First-principles data

Task: estimate the CCSD(T) with measured sublimation enthalpies result for the reaction MoCl4(g) + 2 CH3OH(g) → Mo(s) + 2 HCHO(g) + 4 HCl(g).
Answer: ΔH_298K for the reaction 1.29 eV

Task: estimate the ωB97M(2) with measured sublimation enthalpies result for the reaction Ru(C6H6)(chd)(g) + 1/3 O3(g) → Ru(s) + 2 C6H6(g) + H2O(g) (chd: 1,3-cyclohexadiene) (remark: the same calculation in ωB97M-V missed its lab check).
Answer: ΔH_298K for the reaction -3.56 eV